First-principles data

Formula & Theory & Remark & Result \\
\hline
amorphous 58.2ZrO₂–22Ta₂O₅–19.9Nb₂O₅ (mol%) & r2SCAN+rVV10 & a learned potential made the glass & density 6.032 g/cm3; tensile modulus 102 GPa; average cation coordination 6.03; mean bond length ⟨d⟩ 2.042 Å; formation energy per atom (E_form) -3.21 eV per atom \\
amorphous La31Hf30Zr24Si15 oxide & r2SCAN meta-GGA & a learned potential made the glass & static dielectric constant 18.8 \\
amorphous 66.1Al₂O₃–12.5Ta₂O₅–21.4TiO₂ (mol%) & r2SCAN meta-GGA & a learned potential made the glass & static dielectric constant 11.2 \\
amorphous Sn40Al24Zr23In13 oxide & r2SCAN meta-GGA & a learned potential made the glass & static dielectric constant 14.9 \\
a-As₃₉Ge₂₄Te₁₉Se₁₈ & r2SCAN with HSE06's shift & a learned potential made the glass & n at 1550 nm 3.870 \\
amorphous 74.2ZnO–25.8In₂O₃ (mol%) & r2SCAN with HSE06's shift & a learned potential made the glass & n at 633 nm 2.157 \\
a-Si₀.₆₃Mg₀.₃₇O₀.₅₇₅N₀.₇₀₃ & r2SCAN+rVV10 & a learned potential made the glass & density 2.865 g/cm3; tensile modulus 153 GPa; average cation coordination 4.23; mean bond length ⟨d⟩ 1.858 Å; formation energy per atom (E_form) -1.92 eV per atom \\
a-Ge₄₀Ga₁₂Se₄₈ & r2SCAN+D3 & a learned potential made the glass & formation energy per atom (ΔEf) -0.211 eV per atom \\
amorphous 33.8La₂O₃–41.7TiO₂–10.1Al₂O₃–14.4SiO₂ (mol%) & r2SCAN with HSE06's shift & a learned potential made the glass & calculated Tauc gap 4.72 eV; n at 633 nm 2.027 \\
amorphous 36.8Al₂O₃–52.9HfO₂–10.3Ta₂O₅ (mol%) & r2SCAN with HSE06's shift & a learned potential made the glass & calculated Tauc gap 5.36 eV; n at 633 nm 1.920 \\
a-Ge₃₆Ga₂₂Te₄₂ & r2SCAN meta-GGA & a learned potential made the glass & static dielectric constant 20.2 \\
amorphous 59B₂O₃–31.4Al₂O₃–9.5SiO₂ (mol%) & r2SCAN meta-GGA & a learned potential made the glass & static dielectric constant 4.75 \\